When cleavage on the (100) plane of HfO2 (Pca21) (polar orthorhombic structure, axes b < c < a, cut between atomic planes 0.17 Å apart, with O outermost on both sides) is calculated with DFT (r2SCAN), the density of broken bonds is 39.4 per nm² and the longitudinal elastic stiffness along the plane's normal is 411 GPa. We ran r2SCAN on r2SCAN+rVV10 geometries on a V atom (in Cl2H2O2V; bonded to 2 O and 2 Cl, and to O of the surface) of the adsorbed product of the step O-VOCl2* + H2O → O-VCl2(OH)2* (earlier: VOCl3 binds at O-H and loses Cl as HCl) on hydroxylated α-cristobalite SiO2(101) (single silanols, 4.9 OH/nm²) (surface coverage 0.61 nm⁻²) (remark: the product may have lower forms) and found that its Bader charge of V (ground state) is 2.20 e.